Calculated properties

YbIn3 in Pm-3m, (111)-oriented surface, 5.3 Å thick film; DFT (r2SCAN) (remark: doubtful); work function: 3.6 eV
Mg4ScZn5 in P4/mmm, (110) surface, 9.2 Å film; DFT (r2SCAN); work function: 3.8 eV
LaYNiCu in Amm2, (010)-oriented surface, 5.6 Å thick film; DFT (LDA); work function: 3.6 eV
CaPdBi, thin film exposing the (110) face, around 7 angstroms thick, outermost calcium swapped out for strontium; hybrid DFT (HSE06); work function: 3.2 eV
HfSTe, Lu-for-Hf substitution (LuHf) (12-fold site) in a sheet, on 1 of 12 sublattice sites; r2SCAN+D3(BJ)-ATM (remark: doubtful); work function: 5.4 eV
Mg6RhBi2 in P-62m, (10-10)-oriented surface, 14.0 Å thick film; DFT (r2SCAN); work function: 3.7 eV
OsTlOCl4, N-for-O substitution (NO) in a sheet, on 1 of 4 sublattice sites; hybrid DFT (HSE06); work function: 6.8 eV
Nb3WMo2, thin film exposing the (010) face, ~8 Å slab cut parallel to the {100} planes of the tetragonal parent structure; hybrid DFT (HSE06); work function: 3.8 eV
V3WRu2 in Cmmm, (010)-oriented surface, 19.1 Å thick film; r2SCAN+SOC; work function: 4.8 eV
RhAl8 in I4/mmm, (100)-oriented surface, 8.4 Å thick film; hybrid DFT (HSE06); work function: 4.0 eV
Mn2ZrWO8 in Cmmm, (100)-oriented surface, 9.7 Å thick film; optB88-vdW (remark: not the ground state); work function: 5.7 eV
LaIrAl in Pnma, (010) surface, 6.4 Å film; hybrid DFT (HSE06); work function: 3.2 eV
Zr2PdAl in P4/mmm, (110)-oriented surface, 6.4 Å thick film; DFT (LDA); work function: 3.7 eV
TaCo2B4 in Immm, (001) surface, 6.2 Å film; hybrid DFT (HSE06); work function: 5.3 eV
Nb5Ir4Pd in P4/mmm, (101)-oriented surface, 8.4 Å thick film; DFT-PBEsol; work function: 4.2 eV
Heusler TiPd2Al in Fm-3m, (110) surface, 19.7 Å film; DFT-PBEsol; work function: 4.4 eV
Ir5Rh in Amm2, (110) surface, 4.6 Å film; GAM; work function: 5.1 eV
Au5Zn4Ge in P4/mmm, (101)-oriented surface, 9.4 Å thick film; vdW-DF; work function: 4.0 eV
TiPdSi in P-62m, (10-10)-oriented surface, 9.2 Å thick film; MS-B86bl; work function: 4.3 eV
SrPdSb in I41md, (100) surface, 9.0 Å film; hybrid DFT (HSE06); work function: 3.6 eV
PdAu12In6 in R-3, (0001)-oriented surface, 8.0 Å thick film; optB86b-vdW; work function: 4.7 eV
Mn4FeNi5 in P4/mmm, (110)-oriented surface, 7.7 Å thick film; DFT (r2SCAN); work function: 4.4 eV
La2AsSe in I41/amd, (001)-oriented surface, 9.1 Å thick film; MS1; work function: 2.6 eV
Pt2CuGa in I4/mmm, (100)-oriented surface, 9.9 Å thick film; r2SCAN+SOC; work function: 4.9 eV